First-principles data

With rev-vdW-DF2, we obtain for CsSnF3 (space group Pmmn) a ρ of 4.19 g/cc.
Calculations on TmAl2 (space group Fd-3m) with PBE yield a ρ of 6.25 g/cc, a decomposition energy (negative if stable) of -76 meV atom⁻¹ and a DOS at E_F of 0.68 per eV per atom. Measurements on it find a density of 6.286 g/cm³ (X-ray density).
With r2SCAN, we obtain for CuFeSe2 (space group P-42m) a ρ of 5.53 g/cc and a cohesive energy of the solid of 3.77 eV per atom. Experimentally, CuFeSe2 (eskebornite, Pm-3m) has a density of 5.44 g/cm³ (calculated from X-ray cell).
With r2SCAN, we obtain for MgNiRhIn (space group F-43m) a ρ of 8.30 g/cc, a cohesive energy of the solid of 3.94 eV per atom and a DOS at E_F of 0.44 per eV per atom.
With r2SCAN, we obtain for EuRhSn2 (space group Cmcm) a ρ of 8.80 g/cc, a decomposition energy (negative if stable) of -25 meV atom⁻¹, a cohesive energy of the solid of 4.26 eV per atom and a DOS at E_F of 0.59 per eV per atom.
With r2SCAN+rVV10, we obtain for LaInS2 (space group R-3m) a ρ of 4.63 g/cc, a decomposition energy (negative if stable) of 145 meV atom⁻¹ and a cohesive energy of the solid of 4.88 eV per atom.
Calculations on Ni3MoTe4 (space group P-43m) with r2SCAN yield a ρ of 6.86 g/cc, a decomposition energy (negative if stable) of 42 meV atom⁻¹, a cohesive energy of the solid of 3.76 eV per atom and a DOS at E_F of 0.67 per eV per atom.
With PBE, we obtain for NaCuMnS2 (space group P3m1) a ρ of 3.72 g/cc, a decomposition energy (negative if stable) of 0 meV atom⁻¹ and a cohesive energy of the solid of 3.62 eV per atom.
With r2SCAN+U, we obtain for AcBi2NiReO9 (space group Pna21) a ρ of 8.81 g/cc and a decomposition energy (negative if stable) of 20 meV atom⁻¹.
With r2SCAN, we obtain for Cs2AgGaF6 (space group R-3m) a ρ of 5.14 g/cc, a decomposition energy (negative if stable) of 8 meV atom⁻¹ and a cohesive energy of the solid of 3.93 eV per atom.
With PBEsol, we obtain for LiLuOF2 (space group P2_1/c) a ρ of 6.77 g/cc.
With r2SCAN, we obtain for CaB2O4 (space group Imm2) (no spin) a ρ of 3.26 g/cc and a cohesive energy of the solid of 6.58 eV per atom. As measured, CaB2O4 (II, Pccn) has a density of 2.885 g/cm³ (high-pressure form).
Calculations on LuW4N (space group I4/mmm) with r2SCAN yield a ρ of 17.06 g/cc, a decomposition energy (negative if stable) of 134 meV atom⁻¹, a cohesive energy of the solid of 7.39 eV per atom and a DOS at E_F of 0.43 per eV per atom.
Calculations on V3IrN (space group R-3c) with r2SCAN yield a ρ of 10.07 g/cc, a cohesive energy of the solid of 6.02 eV per atom and a DOS at E_F of 0.883 per eV per atom.
Calculations on LuHf2TaO8 (space group P1) with r2SCAN yield a ρ of 10.40 g/cc and a cohesive energy of the solid of 7.59 eV per atom.
With r2SCAN, we obtain for Ca2Pt2Ge (space group C2/c) a ρ of 8.57 g/cc, a decomposition energy (negative if stable) of -37 meV atom⁻¹, a cohesive energy of the solid of 4.91 eV per atom and a DOS at E_F of 0.46 per eV per atom.